Formula & Symmetry & Functional & Remark & Bulk over shear modulus & Longitudinal sound speed [km/s] & Transverse sound speed [km/s] & Mean sound speed [km/s] & Debye temperature [K] & Minimum lattice thermal conductivity [W/(m K)] \\
\hline
Bi₂MnTi₆ & P6̄2m, No. 189 & r2SCAN & metallic, and in good metals electrons carry most of the heat & 1.92 & 4.69 & 2.60 & 2.90 & 325 & 0.78 \\
UPt₃Rb₂S₆ & Fmmm, No. 69 & r2SCAN & - & 2.30 & 2.64 & 1.38 & 1.55 & 157 & 0.35 \\
Sr₃SeS₂ & P3̄m1, No. 164 & r2SCAN+rVV10 & - & 1.51 & 4.95 & 2.93 & 3.25 & 318 & 0.65 \\
CaPd4In2Al & R-3m & r2SCAN & metallic, and in good metals electrons carry most of the heat & 2.42 & 3.72 & 1.92 & 2.15 & 244 & 0.61 \\
CrNdTeO₆ & P3̄1c, No. 163 & r2SCAN+U & - & 2.21 & 6.45 & 3.43 & 3.83 & 484 & 1.3 \\
cobalt hexafluoroarsenate (Co(AsF₆)₂) & P1̄, No. 2 & r2SCAN+U+rVV10 & - & 1.51 & 3.62 & 2.15 & 2.38 & 311 & 0.85 \\
VTi₂Ge₂ & P4/mbm, No. 127 & r2SCAN & metallic, and in good metals electrons carry most of the heat & 1.44 & 6.52 & 3.91 & 4.33 & 518 & 1.3 \\
CuBa₂O₂Br & R3̄m, No. 166 & r2SCAN+rVV10 & - & 3.16 & 3.74 & 1.77 & 1.99 & 201 & 0.46 \\
In₅CuRh₆ & Cmmm, No. 65 & r2SCAN & metallic, and in good metals electrons carry most of the heat & 2.34 & 5.01 & 2.61 & 2.92 & 346 & 0.90 \\
In₅MgBa₆ & Cmmm, No. 65 & r2SCAN & metallic, and in good metals electrons carry most of the heat & 1.62 & 2.87 & 1.67 & 1.86 & 162 & 0.30 \\
Tl3Ba2PaS6 & C2/m & r2SCAN+rVV10 & - & 2.07 & 3.11 & 1.69 & 1.88 & 180 & 0.37 \\
LaNbO₆Te & P1̄, No. 2 & r2SCAN & - & 2.17 & 5.07 & 2.71 & 3.03 & 369 & 0.98 \\